the reaction CCHCHCHC(C)CC* → CCHCHCHCC* + C2* on Mo(321) | harmonic transition-state theory on r²SCAN+rVV10//rev-vdW-DF2 (remark: the same calculation in rev-vdW-DF2 missed its lab check on barriers) | log₁₀ of the forward rate constant k_f (s⁻¹) at 200 °C 9.7 | log₁₀ of the forward rate constant k_f (s⁻¹) at 300 °C 10.3 | log₁₀ of the forward rate constant k_f (s⁻¹) at 400 °C 10.8 | base-10 logarithm of the per-site reverse rate constant in s⁻¹ at 300 °C and unit coverages 2.2
the reaction CF2* → CF* + F* on Ru(0001) | harmonic transition-state theory on rev-vdW-DF2 (remark: this method missed its lab check on barriers) | log₁₀ of the forward rate constant k_f (s⁻¹) at 200 °C 12.0 | log₁₀ of the forward rate constant k_f (s⁻¹) at 300 °C 12.1 | log₁₀ of the forward rate constant k_f (s⁻¹) at 400 °C 12.2 | base-10 logarithm of the per-site reverse rate constant in s⁻¹ at 300 °C and unit coverages 0.4